DFT results

compound, symmetry, case, functional, remark, surface energy σ [J m-2]
TiNi₄, I4/m, "(110) surface plane, 4.0 Å film", MS1, doubtful: it includes the strain energy of another functional's geometry, 2.7
K3VO4, I-42m, "(100) surface, 11.1 Å film", BLYP, doubtful: it includes the strain energy of another functional's geometry, 0.3
Hf₂CuSi₄, Cmcm, "(001) surface plane, 5.5 Å film", HSE06, doubtful: it includes the strain energy of another functional's geometry, 2.0
Ba2Mg2ScBi4, C2/m, "(001) surface, 14.4 Å film", r2SCAN, -, 0.4
LaO₂, Amm2, "(010) surface plane, 3.7 Å film", HISS, doubtful: it includes the strain energy of another functional's geometry, 0.8
BeZn3Se4, I-42m, "(100) surface, 5.5 Å film", WC, doubtful: it includes the strain energy of another functional's geometry, 1.2
PdCuSn₂, P3̄m1, "(112̄0) surface plane, 8.2 Å film", N12, doubtful: it includes the strain energy of another functional's geometry, 1.0
W₂Co₃Ni₃, R32, "(101̄0) surface plane, 7.7 Å film", r2SCAN, doubtful, 2.6